Calculated properties

Calculations on RbLiZrF<sub>6</sub> [P312] with HSE06+BSE yield a lowest direct exciton binding energy of 3.890 eV, an energy of the first bright exciton of 6.322 eV and a refractive index n at 589 nm with electron-hole interaction of 1.496. With EAM (force field), we obtain for MgTi<sub>2</sub>Au<sub>3</sub> [P4/mmm] (remark: doubtful: it relaxed to a cell whose proportions differ from the given one's by over 8%) a mean atomic volume of 18 Å³ per atom.